formula, symmetry, case, method, remark, result
AgCuAl3, #10, "under uniaxial strain of +1% in the [100] direction, other dimensions fixed", GGA-PBEsol, -, mean nearest-neighbor separation 2.544 Å; min. Al–1NN distance 2.511 Å; longest Al–neighbour distance in the first coordination sphere 3.020 Å
hcp Co, P63/mmc, +2.4% biaxial strain in the (0001) plane, GGA-PBEsol, without LO-TO splitting, highest-frequency Γ mode without LO–TO splitting 267 cm-1
TiTaCoAl, #47, shear strain of +1.12% between the [001] and [100] directions, PET-OMat-S (machine-learned potential), -, E(ε) − E(0) 0.297 meV per atom; tangential stress 0.523 GPa
Ga4B3P7, #8, -, PET-OMAD-S (machine-learned potential), -, lowest q = 0 optical phonon frequency ν_opt (minus sign if imaginary) 83.09 cm-1
GeSi5N8, F-43m, -, LDA, -, "orientationally averaged electronic relative permittivity εr,∞ 5.463; n∞ (orientational average) 2.337; refractive index difference ne − no 0.000"
ordered KGaS1.5Se0.5, #156, -, PBE+D3(BJ), -, V/N 25.3 A^3/atom
LaTiAl2O6, #121, under 1.5 GPa pressure, GGA-PBE, -, net magnetic moment μ 0.10 μB/atom
pyrophanite (MnTiO3), #148, at the lattice parameters of ZnTiO3, GGA-PBEsol, doubtful, direction-averaged hole mass mh (harmonic mean) 1.949 m_0